Calculated properties

At the r2SCAN+rVV10, without spin-orbit coupling, over all directions level, Mg3ZnSe4 [I-42m] shows an average electron effective mass of 0.20 mₑ.
According to r2SCANh, Ag23S8Br8Cl [Pm] has a net magnetic moment μ of 0.00 μ_B/atom.
At the DFT (r2SCAN) level, KBa5BiZn3Ge5O21 [P2, No. 3] shows a net magnetic moment μ of 0.00 μ_B/atom.
At the DFT-PBEsol level, the (10-12) surface of HfTi2SbN2 [P63/mmc] shows a specific surface energy of 1.37 J/m2.